Calculated properties

compound, symmetry, method, net magnetic moment [μB per atom]
K2PoF6, P-31m, GGA-PBEsol, 0.00
LaBN2, R-3m, r²SCAN, 0.00